Calculated properties

At the HSE06 hybrid DFT level, Cs2MgSn [Cmcm] shows a calculated min. direct gap of 0.69 eV.